Computed values

Compound  Symmetry  Case  Functional  Density of states within about 0.4 eV of the Fermi energy [states/eV per atom]
orthorhombic Ba₁₀InAl₁₀Bi  Pmm2, #25  Y_Ba defect (next to 6 Al, 7 Ba, 2 Bi and 1 In), 10% Y  PBE  0.560